Calculated properties

formula, symmetry, case, method, remark, result
C2H9FeNO7P2, P-1, -, HSE, -, ε∞ 2.61; refr. index 1.62; linear birefringence 0.032; sub-gap reflectivity R 0.056; clamped-ion polarisability 16.4 Å³ per formula unit
Cu₂O₄Zn, I4₁/a, -, r²SCAN, without LO-TO splitting, maximum zone-center phonon frequency (no LO-TO splitting) 658 cm⁻¹
ZnBeO2, I-42d, -, r²SCAN, -, root-mean-square displacement of zinc along the c axis at 298 K 0.080 angstrom; Zn RMS displacement ⊥ c at 298 K 0.070 angstrom; root-mean-square displacement of beryllium along the c axis at 298 K 0.073 angstrom; Be RMS displacement ⊥ c at 298 K 0.070 angstrom; root-mean-square displacement of oxygen along the c axis at 298 K 0.070 angstrom; O RMS displacement ⊥ c at 298 K 0.066 angstrom
CuPS3, P42/mnm, at 300 K, r²SCAN, -, frequency at which the normalised accumulated lattice thermal conductivity for 100 nm crystallites reaches 50% 45 cm⁻¹; frequency at which the normalised accumulated lattice thermal conductivity for 100 nm crystallites reaches 90% 87 cm⁻¹